compound; space group; case; theory; remark; result
Ba3 In2 Np1 O9; P-3m1; -; r²SCAN; -; magnetization M 0.00 μB/atom
Sc5S7; C2/m; -; r²SCAN; -; "L* value 56; CIE a* 0.00; CIELAB yellow-blue coordinate b* -11; CIELAB chroma C* 11"
K4 O8 Ru1 Sc3; R-3m; -; r²SCAN; -; formation energy -2.56 eV per atom
Ba3 O9 W1 Y2; P-3m1; -; r²SCAN; -; me* 1.20 mₑ
Cs3 Ho1 Pr2 Se6; C2/m; -; r²SCAN+rVV10; 4f levels left out; "E_hull 7 meV atom⁻¹; density 5.42 g/cm³"
Au2 Pd3 V2; P-1; -; r²SCAN; -; formation energy -0.16 eV per atom
Ni2 Rh1 Sn1; C2/m; 119Sn Mössbauer spectrum; r²SCAN; -; "Sn isomer shift δ (vs. CaSnO3 or SnO2) 1.32 mm/s; Sn quadrupole splitting 0.30 mm/s; zz component of the Sn electric-field-gradient tensor in its principal axis system -3.57 ×10²¹ V/m²; EFG asymmetry (Sn) 0.09"
C1 Lu5 Si3; P63/mcm; -; r²SCAN; -; "imaginary dielectric function ε2 (interband only) at 3 eV 12; imaginary dielectric function ε2 (interband only) at 5 eV 7.8"
Ba3 O9 Rh2 Zr1; P63/mmc; -; r²SCAN; -; "ρλ along the worst axis 192 ×10⁻¹⁶ Ω m²; spin polarization of the current -100 %"
RbPCl6; C2/c; -; r²SCAN with spin–orbit coupling; -; "VB spin splitting 0.00 meV; valence-band linear Rashba/Dresselhaus spin-splitting coefficient 0.00 eV Å; conduction-band spin splitting Δc 0.00 meV; conduction-band spin-splitting constant α 0.00 eV Å"
F8 Hf1 Mn2; C2/m; -; r²SCAN+U; -; "effective mass of electrons at an angle of 18° to the crystallographic c axis 0.62 mₑ; me*[010] 0.63 mₑ; me* at 18° from the (100) plane normal 0.64 mₑ"
MoO2F2; Cmcm; -; r²SCAN+rVV10; -; "zz component of the Mo electric-field-gradient tensor in its principal axis system 7.09 ×10²¹ V/m²; EFG asymmetry (Mo) 0.67; modulus of the molybdenum nuclear quadrupole coupling e²Qq/h 3.77 MHz; highest nuclear quadrupole resonance frequency of molybdenum 1.06 MHz; zz component of the O electric-field-gradient tensor in its principal axis system -2.29 ×10²¹ V/m²; EFG asymmetry (O) 0.18"
F14 Mg3 Sr4; P-62m; -; r²SCAN; -; "shortest Mg–F bond length 1.94 Å; shortest Sr–F bond length 2.46 Å"
Cu2 Ga1 Mn1 Se4; I-42m; -; r²SCAN; -; atomic volume 22.1 Å^3/atom
Br6 Cu2 Zr1; R-3; -; HSE; -; theoretical energy band gap 2.54 eV
K2 Sb2 Se6 U1; C2/m; -; r²SCAN+rVV10; -; magnetization M 0.00 μB/atom
In2 Pd3 Ti2; R-3m; -; r²SCAN; -; "imaginary dielectric function ε2 (interband only) at 0.5 eV 69; imaginary dielectric function ε2 (interband only) at 0.75 eV 41; imaginary dielectric function ε2 (interband only) at 1 eV 35; imaginary dielectric function ε2 (interband only) at 1.25 eV 27; imaginary dielectric function ε2 (interband only) at 1.5 eV 27; imaginary dielectric function ε2 (interband only) at 2 eV 21"
Mg1 Rh2 V1; Fm-3m; -; r²SCAN with spin–orbit coupling; -; "MCA constant -0.87 MJ/m³; magnetic anisotropy ΔE -0.31 meV per magnetic atom"
β-ZnC2O4; -; -; HSE; -; "theoretical Eg (direct) 5.18 eV; theoretical band gap with SOC 5.17 eV"
Na3AmBr6; R3; -; r²SCAN+rVV10; -; formation energy -1.79 eV per atom
As3 Ca2 Ge1 Rh4; P-4m2; -; r²SCAN; -; "N_3d(EF) of Ca in states/(eV·Ca atom) 0.26; N_4d(EF) of Rh in states/(eV·Rh atom) 0.47; N_4s(EF) of Ge in states/(eV·Ge atom) 0.042; N_4p(EF) of Ge in states/(eV·Ge atom) 0.35; N_4s(EF) of As in states/(eV·As atom) 0.020; N_4p(EF) of As in states/(eV·As atom) 0.30"
Sr2Zn5Sn3; Ibam; -; r²SCAN; -; atomic volume 23.0 Å^3/atom
Na4SnSe4; P-421c; -; r²SCAN+rVV10; -; "zz component of the Na electric-field-gradient tensor in its principal axis system -0.72 ×10²¹ V/m²; EFG asymmetry (Na) 0.72; modulus of the sodium nuclear quadrupole coupling e²Qq/h 1.81 MHz; highest nuclear quadrupole resonance frequency of sodium 0.977 MHz; zz component of the Sn electric-field-gradient tensor in its principal axis system 2.66 ×10²¹ V/m²; EFG asymmetry (Sn) 0.00"
Cs1 P1 S6 Ta1; P21/c; -; r²SCAN+rVV10; -; "mean Bader charge on cesium atoms 0.85 e; mean Bader charge on tantalum atoms 2.13 e; mean Bader charge on phosphorus atoms 1.64 e; mean Bader charge on sulfur atoms -0.77 e"